With rigid-ion Morse (force field), we obtain for ordered Mg0.25Zn0.75O (P3m1, no. 156) (under biaxial strain of +2.4% in the (11-20) plane, other dimensions fixed) a ΔE vs. the undeformed cell of 11.91 meV atom⁻¹ and an average in-plane normal stress (+ tensile, − compressive) of 6.443 GPa.
With DFT-PBE, we obtain for ilmenite sodium niobium oxide (+1% uniaxial deformation along [11-20]) a ΔE vs. the undeformed cell of 0.565 meV atom⁻¹ and a uniaxial stress (+ tensile, − compressive) of 1.385 GPa.